Calculated properties

WC gives monoclinic Au4Ni4PdAgSr2 [C2, No. 5] (remark: doubtful: it includes the strain energy of another functional's geometry) an enthalpy of mixing ΔH_mix from the P-6m2 end members Sr2AgPdAu8 and Sr2AgPdNi8 of 9.406 meV/atom.